Within r2SCAN, CsSiBr3 (space group R3m, #160) is found to have a density of 3.65 g/cm³, an energy above competing phases of 139 meV/atom and a cohesive energy of 3.00 eV/atom.
YSe2 (space group P4/nmm, #129) was studied in optB86b-vdW, where its density equals 6.04 g/cm³ and its states at Fermi level equals 0.15 per eV per atom.
BaInSnP2 (space group P-3m1, #164) was studied in r2SCAN, where its density equals 5.14 g/cm³, its energy above competing phases equals 20 meV/atom and its cohesive energy equals 3.57 eV/atom.
Within r2SCAN, orthorhombic LiGaSe2 is found to have a density of 4.16 g/cm³, an energy above competing phases of -81 meV/atom and a cohesive energy of 3.42 eV/atom. In the lab, it shows a density of 4.24 g/cm³ (single crystal, calculated from X-ray cell).
Cs2PtS2 (space group Immm, #71) was studied in r2SCAN, where its density equals 5.97 g/cm³, its energy above competing phases equals -70 meV/atom and its cohesive energy equals 3.69 eV/atom.
KNb4O6 (space group P4/mmm, #123) was studied in r2SCAN, where its density equals 5.93 g/cm³, its energy above competing phases equals -12 meV/atom, its cohesive energy equals 6.45 eV/atom and its states at Fermi level equals 0.26 per eV per atom.
Within r2SCAN+rVV10, B2SeS (space group P63mc) is found to have a density of 3.66 g/cm³, an energy above competing phases of 32 meV/atom and a cohesive energy of 4.92 eV/atom.
Li2MgSnTe4 (space group I-4, #82) was studied in r2SCAN+rVV10, where its density equals 4.27 g/cm³, its energy above competing phases equals 14 meV/atom and its cohesive energy equals 3.08 eV/atom.
HgGaBSe4 (space group I-4, #82) was studied in r2SCAN, where its density equals 5.93 g/cm³, its energy above competing phases equals 34 meV/atom and its cohesive energy equals 3.18 eV/atom.
KGaSe2 (space group C2/c, #15) was studied in r2SCAN+rVV10, where its density equals 3.81 g/cm³, its energy above competing phases equals 48 meV/atom and its cohesive energy equals 3.42 eV/atom.
Within r2SCAN, AgBeAlO3 (space group R3m) is found to have a density of 5.55 g/cm³, an energy above competing phases of 15 meV/atom and a cohesive energy of 5.56 eV/atom.
NaTlTeO3 (space group P31) was studied in r2SCAN+rVV10, where its density equals 6.34 g/cm³, its energy above competing phases equals 73 meV/atom and its cohesive energy equals 3.69 eV/atom.